{"formula": "amorphous Al2O3 with 7.2 OH per nm²", "case": "P atom (bonded to 3 H, and to Al of the surface) of intact adsorbed PH3, coverage 0.90 per nm²", "xc": "r²SCAN+rVV10", "remark": "one small patch, and a learned potential made the glass; the surface is metastable, as it has a lower form", "P–H bond length [Å]": 1.41, "r(P_ads–Al_surf) [Å]": 2.64, "perpendicular height above the outermost heavy atom of the adsorbate-free substrate [Å]": 0.4}
{"formula": "Mo(110), with half a layer of O in threefold hollows (2×1)", "case": "P atom (bonded to 3 H, and to Mo of the surface) of intact adsorbed PH3, coverage 0.89 per nm²", "xc": "r²SCAN+rVV10", "P–H bond length [Å]": 1.41, "r(P_ads–Mo_surf) [Å]": 2.50, "perpendicular height above the outermost heavy atom of the adsorbate-free substrate [Å]": 1.4}